DFT results

We ran DFT-PBE on CrB4 (110) (Immm) (thickness t = 9.7 Å) (remark: doubtful) and found that its workfunction is 5.25 eV.

When the (11-20) surface of CuCrS2 (R3m) (6.9 Å film) is calculated with DFT-PBE, the workfunction is 4.80 eV.

When PtNiSi2 (010) (Pmc2_1) (thickness t = 11.6 Å) is calculated with DFT-PBE, the workfunction is 4.81 eV.

We ran DFT-PBEsol on PtNiGe2 (010) (P2_1/m) (thickness t = 3.6 Å) and found that its workfunction is 4.94 eV.